Simulation summary

Task: estimate the PBEsol result for Fe₇Co₂ (P3̄m1) (+1.5% biaxial strain in the (0001) plane, other dimensions held).
Answer: density of states within about 0.2 eV of the Fermi level 0.576 states/eV per atom, spin polarisation near the Fermi level 2.69 %, largest spin moment on one atom 2.584 μB and mean in-plane stress, positive in tension 7.111 GPa

Q: What does HSE06+D3(BJ) give for Nb₂Se (P4/nmm)?
A: The density of states within about 0.2 eV of the Fermi level is 0.437 states/eV per atom.

Q: What does PBEsol give for LiPd₂In (Fm3̄m)?
A: The density of states within about 0.2 eV of the Fermi level is 0.423 states/eV per atom, the mean Fermi velocity is 7.318 10⁵ m/s, the elastic constant C11 is 111.6 GPa, the elastic constant C12 is 122.6 GPa and the elastic constant C44 is 57.45 GPa.

Q: What does r²SCAN give for YIrAl (P6̄2m) (on the lattice of UIrAl)?
A: The density of states within about 0.2 eV of the Fermi level is 0.739 states/eV per atom.

Q: What does TM give for SrAuIn₃ (I4mm)?
A: The density of states within about 0.2 eV of the Fermi level is 0.392 states/eV per atom.

Task: estimate the r²SCAN result for Sr₂NiO₂ClI (I4mm).
Answer: density of states within about 0.2 eV of the Fermi level 0.281 states/eV per atom, spin polarisation near the Fermi level -68.32 % and largest spin moment on one atom 1.092 μB

Task: estimate the MS0 result for UFe₄Si₄ (I4/m) (+3.6% biaxial strain in the (001) plane) (remark: not the ground state).
Answer: density of states within about 0.2 eV of the Fermi level 0.631 states/eV per atom, spin polarisation near the Fermi level 48.73 % and largest spin moment on one atom 2.269 μB

Task: estimate the PBEsol result for Nd4InTe2S (I4/mmm) (on the lattice of La4InTe2S).
Answer: density of states within about 0.2 eV of the Fermi level 3.449 states/eV per atom, spin polarisation near the Fermi level 77.25 % and largest spin moment on one atom 3.205 μB